Simulation summary

polar orthorhombic Hf0.5Zr0.5O2 (space group 29) with cation-site Zn at 3.12% and compensating O vacancies on 1.56% of the O sublattice (clamped to the polar phase's (111) plane at -2% biaxial strain, in its own lowest orientation, one quasi-random Zr16Hf15ZnO63 cell) was studied in LDA (remark: not checked against measurements), where its energy referenced to the polar Pca21 film equals 0.0 meV per formula unit. Substitutional gadolinium on the barium site (Gd_Ba) in tetragonal perovskite BaTiO3 was studied in r²SCAN (remark: the perfect host is probably unstable at 0 K), where its d_min(Gd–O), q = +1 equals 2.34 angstrom and its displacement of Gd from the lattice site in charge state +1 equals 0.47 angstrom. Within GGA-PBEsol, the band of the O-H stretch of hydrogen-bonded OH bonded to two Hf (one mode per cell) at the reacting site after the step O-H* + O-MoO2Cl* → (O)2MoO2* + HCl (earlier: MoO2Cl2 binds at O-H and loses Cl as HCl) on hydroxyl-covered monoclinic HfO2(001) with 7.6 bridged OH groups per nm² (1.1 nm² cell) (remark: the product may have lower forms) is found to have an avg. bond length (stretching bonds) of 1.036 angstrom. The reaction Si-C + HBr → Si-Br + H-C of one molecule with one Si-C bond in hydrogen-free a-SiOC containing 9 at.% carbon (Si42C10O64 cell) (at one 1.88 Å bond picked for a low transition state, with the attacked Si bonded to 2 O and 2 C, and the leaving C to 4 Si at angles of 87°, 109° and 139° to the bond) was studied in PBE0-D3(BJ) on r2SCAN+rVV10 geometries (remark: the glass is a bond-switching model), where its computed E_g(Γ) before the molecule arrives equals 6.84 eV, its computed band gap E_g of the simulation cell (Γ point, pre-reactive complex) equals 6.83 eV, its computed gamma-point energy gap of the simulation cell at the TS geometry equals 4.65 eV and its computed E_g(Γ) of the product cell equals 6.08 eV. Interstitial vanadium (V, which isn't a vacancy) in diamond-cubic Ge (Fd-3m) (at the measured lattice, charge +2, spin 3/2, about Td symmetry, nucleus: V with 10 Ge at 2.58 to 2.86 Å, part of the defect and with the most spin) was studied in r2SCAN on HSE06 geometries (remark: transition-metal guests' couplings missed their lab check; the orbital term is left out, and may be large), where its A_iso(⁵¹V) equals -19.5 MHz and its vanadium-51 axial hyperfine parameter b (with A∥ = a + 2b) equals 0.00 MHz. Within r2SCAN+rVV10, wurtzite GaN with P on 4.17% of the anion sites (stress-free, Ga48P2N46 cell, lowest unconstrained path found for polarization reversal in 48 formula units) (remark: not checked against measurements) is found to have a ferroelectric switching barrier of 118.0 meV per formula unit. Within PBEsol on rescaled r2SCAN geometries, a free-standing 1.14 nm thick (110) film of WSi2 (I4/mmm) (5 atomic layers, with 5.6 Cl atoms/nm² adsorbed in an ordered layer on the top face) (remark: not checked against measurements) is found to have an energy of adsorption per chlorine atom from 1/2 Cl2, negative when bound, neglecting zero-point vibrations of -2.18 eV. CH3CH(CH3)NCHCH3_ads → CH3CH(CH3)NCCH3_ads + H_ads on aluminum-terminated Ni2Al3(10-11) was studied in r2SCAN+rVV10//rev-vdW-DF2 (remark: not checked against measurements), where its reaction energy E_rxn, non-interacting separate adsorbates equals -0.04 eV.